Within r2SCAN on HSE06 geometries, Ge on the Ga site neighboring a N-site vacancy in α-gallium(III) nitride (charge +1, spin 1/2, about C3v symmetry, nucleus: Ga with 4 N at 1.94 to 1.97 Å, 3.18 Å from the atom with the most spin, mean of 6 alike) is found to have a nuclear quadrupole coupling constant (NQCC) of gallium-69 of 7.98 MHz and a Voronoi atomic spin population ρ of 0.000 electrons.